DFT results

## monoclinic CsMo$_2$O$_8$Rh (space group #12)
r²SCAN results
nearest-neighbour Mo–O distance: 1.72 Å
nearest-neighbour Rh–O distance: 1.98 Å
nearest-neighbour Cs–O distance: 3.18 Å

## TiNiSi-type MnNiSi
r²SCAN results
nearest-neighbour Ni–Si distance: 2.25 Å
nearest-neighbour Mn–Si distance: 2.48 Å